First-principles data

With transition-state theory on HSE06-D3(BJ)//r2SCAN+rVV10, we obtain for the reaction O-H* + MoO2Cl2 → O-MoO2Cl* + HCl at a full inhibitor layer of 3-hexyne (bound by hexyne + H* → C6H11*; 2.5 per nm²), less one molecule per cell, on amorphous HfO2 with 6.7 OH per nm² (1.19 nm² cell, gas at 10 Pa) (remark: not checked against measurements; one patch of a glass that a learned potential made; with estimated vibrations) an Arrhenius activation energy for product desorption into the gas phase at 400 °C of 0.52 eV and a log10 k_des (k_des in s⁻¹) for the gaseous product at 400 °C of 11.8.

Calculations on the reaction [C7H17NO2Si]H* + Ru(EtCp)2 → [C7H17NO2Si]Ru(EtCp)* + EtCpH (Ru(EtCp)2 = bis(ethylcyclopentadienyl)ruthenium) at a full inhibitor layer of (3-aminopropyl)triethoxysilane (bound by APTES + H* → SiC7H18NO2* + C2H6O; 0.7 per nm²) on model SiOCH: methylated a-SiO₂, 2.8 Si-CH₃ nm⁻², 1.4 OH nm⁻² (1.45 nm² cell, gas at 10 Pa) with transition-state theory on rev-vdW-DF2//r2SCAN+rVV10 (remark: not checked against measurements; one patch of a glass that a learned potential made; the separated products may be too high; the slab may have a lower form; with estimated vibrations) yield an Arrhenius activation energy for product desorption into the gas phase at 250 °C of 0.88 eV and a log10 k_des (k_des in s⁻¹) for the gaseous product at 250 °C of 10.7.

With transition-state theory on rev-vdW-DF2//r2SCAN+rVV10, we obtain for the reaction [C2H4S2]H* + Ru(EtCp)2 → [C2H4S2]Ru(EtCp)* + EtCpH (Ru(EtCp)2 = bis(ethylcyclopentadienyl)ruthenium) at a full inhibitor layer of 1,2-ethanedithiol (bound by ethanedithiol + NH2* → C2H5S2* + NH3; 3.4 per nm²), less one molecule per cell, on amorphous Si₃N₄ with 4.3×10¹⁴ cm⁻² NH₂ and 4.3×10¹⁴ cm⁻² NH (1.16 nm² cell, gas at 10 Pa) (remark: not checked against measurements; its edge-sharing tetrahedra may be unusually reactive; one patch of a glass that a learned potential made; the reference layer relaxed to a lower form; the slab has a lower form; with estimated vibrations) an Arrhenius activation energy for product desorption into the gas phase at 250 °C of 1.89 eV and a log10 k_des (k_des in s⁻¹) for the gaseous product at 250 °C of 0.2.